Simulation summary

| formula | system | theory | remark | lower of the two C vibrational frequencies perpendicular to the path (host atoms fixed) [cm⁻¹] | C vibrational frequency (higher of two transverse modes, frozen lattice) [cm⁻¹] |
|---|---|---|---|---|---|
| the transition state for diffusion of C into the Al-terminated Al3Ta(110) surface | 1.4 C atoms/nm², between its most stable site up to 2.15 Å deep and that 2.15 to 5 Å deep | rev-vdW-DF2 | a whole plane shifted sideways, so it may depend on the slab's size | 381 | 839 |